Crystal & Space group & Functional & Result \\
\hline
Al2Cu2TeS3 & C2, #5 & r2SCAN & mean electron mass 0.29 electron masses \\
Y7NBr12 & R-3, #148 & r2SCAN+rVV10 & mean Bader charge (Y) 1.68 e; mean Bader charge (N) -2.39 e; mean Bader charge (Br) -0.78 e \\
CaCo2Si4O12 & C2 & r2SCAN+U shifted to the HSE06 gap & refractive index at long wavelengths 1.83; electronic permittivity 3.36; refractive index at 589 nm 1.90; birefringence at long wavelengths 0.055; birefringence at 589 nm 0.079; Abbe number 13 \\
Rb3NaTiO4 & P21/c & HSE06 & calculated band gap 4.9 eV \\